| Formula | Symmetry | Functional | Remark | max. phonon frequency [1/cm] |
|---|---|---|---|---|
| Ge3As2Te6 | R3m, rhombohedral | r2SCAN+rVV10 | may be too low, without LO-TO splitting | 203 |